TS for the abstraction CoCl₂ + CH₃ → CoCl + CH₃Cl in the gas phase, reaction in the triplet state / ωB97X-D3(BJ) / net spin population on the first reactant's atoms: 2.02
the reactant complex of the gas-phase protolysis RhF6 + HI → RhF5I + HF, quartet / ωB97X-D3(BJ) / net spin population on the first reactant's atoms: 2.25
RhClF₅···Al(CH₃)₂F product complex formed by gas-phase ligand exchange between RhF₆ and Al(CH₃)₂Cl, 2S + 1 = 4 / ωB97X-D3(BJ) / net spin population on the first reactant's atoms: 1.80
the reactant complex of the gas-phase reaction CoCp(CO) + SiH(OSiH3)3 → CoH(Si(OSiH3)3)Cp(CO), triplet; second reactant: a molecular model of a hydride; surface modeled: silica / ωB97X-D3(BJ) / net spin population on the first reactant's atoms: 1.91
PtClF₅···AlCl₂F product complex formed by gas-phase ligand exchange between PtF₆ and AlCl₃, S = 1 / ωB97X-D3(BJ) / net spin population on the first reactant's atoms: 0.96
reactant adduct of the vapor-phase abstraction step TaBr₅ + SiH₃ → TaBr₄ + SiH₃Br, calculated as a doublet / ωB97X-D3(BJ) / net spin population on the first reactant's atoms: 0.10
post-reaction complex of the abstraction Nb(CH₃)₃Cl₂ + SiH₃ → Nb(CH₃)₃Cl + SiH₃Cl in the gas phase, calculated as a doublet / ωB97X-D3(BJ) / net spin population on the first reactant's atoms: 0.89
transition state of the gas-phase abstraction Co(tmeda)Cl2 + CH3 → Co(tmeda)Cl + CH3Cl, triplet path; tmeda: tetramethylethylenediamine / ωB97X-D3(BJ) / net spin population on the first reactant's atoms: 2.02
reactant complex of the gas-phase reaction CoCp(CO) + Si(OH)(CH3)(OSiH3)2 → CoH(OSi(CH3)(OSiH3)2)Cp(CO), triplet; second reactant: a molecular model of a silanol beside a methyl; surface modeled: a low-k organosilicate / ωB97X-D3(BJ) / net spin population on the first reactant's atoms: 1.92
MoOCl₂I···AlClI₂ product complex formed by gas-phase ligand exchange between MoOCl₃ and AlI₃, calculated as a doublet / ωB97X-D3(BJ) / net spin population on the first reactant's atoms: 0.88
product complex of the gas-phase oxygen transfer Ir(EtCp) + N2O → IrO(EtCp) + N2, S = 1 / ωB97X-D3(BJ) / net spin population on the first reactant's atoms: 1.01
Rh(CH₃)F₅···Al(CH₃)₂F product complex formed by gas-phase ligand exchange between RhF₆ and Al(CH₃)₃, 2S + 1 = 4 / ωB97X-D3(BJ) / net spin population on the first reactant's atoms: 2.08